| Formula | Space group | System | Method | Result |
|---|---|---|---|---|
| VTe2 | R3m, No. 160 | - | HSE06+D3(BJ) | total magnetic moment per atom 0.33 Bohr magnetons per atom |
| antiperovskite Sc3InN | Pm-3m | Pd substituting for In, 14.3% Pd | r²SCAN-L | mean density of states in a window of roughly ±0.4 eV centred on E_F 0.462 states/eV per atom |